DFT results

* Co (Fm-3m): AM05 net magnetic moment 1.60 μB/atom; vs measured: saturation moment per atom = 1.8 μB (fcc)
* Sc₂InBN₄ (No. 156), at 8 GPa: SevenNet-l3i5 (machine-learned potential) volume 12.4 Å³/atom
* InGa₆AlN₈ (No. 111), +1.2% biaxial strain in the (001) plane: MACE-MPA-0+D3(BJ) (machine-learned potential) energy relative to the unstrained cell 2.149 meV/atom, mean in-plane stress, positive in tension 2.433 GPa
* niobium(IV) carbide (NbC) (No. 194): DFT (PBEsol) density of states within about 0.2 eV of the Fermi level 0.487 states/eV per atom, mean Fermi velocity 4.251 10⁵ m/s